Au₂In₂BiSb (P4̄m2) by SCAN+rVV10 → E_form -0.2 eV atom⁻¹
Cs₂HgPo₂ (C2/m) by DFT (PBEsol) → E_form -0.6 eV atom⁻¹
Mg₂Hg₅Te₇ (R3m) by PBEsol+D3(BJ) (remark: doubtful: it includes the strain energy of another functional's geometry) → E_form -0.2 eV atom⁻¹
stannite Cu2ZnGeS4 (I-42m) by r2SCAN+rVV10 → E_form -0.6 eV atom⁻¹
BaLaCuS₂Se (Cmcm) by TM (remark: doubtful: it includes the strain energy of another functional's geometry) → E_form -1.8 eV atom⁻¹
BaAlAu2Ga (I-4m2) by HSE06 hybrid DFT → E_form -0.6 eV atom⁻¹
ZnIn₃PTeSe₃ (P1) by PET-MAD-S 1.6 (machine-learned potential) → E_form -0.6 eV atom⁻¹
PtAg₃ (Pm3̄m) by rMS-RPBEl → E_form 0.0 eV atom⁻¹
AlAsS₄ (I4̄) by r2SCAN meta-GGA → E_form -0.5 eV atom⁻¹
AlPSiSe (P3m1) by r2SCAN+D3(BJ) → E_form -0.5 eV atom⁻¹
NaAgSe (Cmme) by DFT (PBEsol) → E_form -0.5 eV atom⁻¹
CdZnSSe (P-4m2) by PET-MAD-S 1.6 (machine-learned potential) → E_form -0.9 eV atom⁻¹